{"compound": "Fe-for-Ga substitution with extra H near the interface of a-SiO2 capping a-InGaZnO4 (model 2)", "system": "4.1 Å into the amorphous InGaZnO4 from interface 1", "method": "HISS", "remark": "one site in one model; includes a wider rearrangement of the stack; an unsure charge correction; not checked against measurements", "E_bind of H (isolated-atom reference, positive = stable against loss of the atom), same charge +2 with and without the atom [eV]": 5.04, "E_bind of H (isolated-atom reference, positive = stable against loss of the atom), same charge +1 with and without the atom [eV]": 5.15, "H binding energy with EF at the valence band edge of a-InGaZnO4 (free-atom reference, positive = bound) [eV]": 5.04, "Eb(H) at EF = midgap of a-InGaZnO4 (vs. free H atom, Eb > 0 means bound) [eV]": 4.28}
{"compound": "an O vacancy with added H near the interface of SiO2 on Si0.75Ge0.25(110) strained to Si", "system": "0.3 Å into the amorphous SiO2 from interface 1", "method": "HISS", "remark": "one site in one model; includes a wider rearrangement of the stack; not checked against measurements", "E_bind of H (isolated-atom reference, positive = stable against loss of the atom), same charge -1 with and without the atom [eV]": 3.22}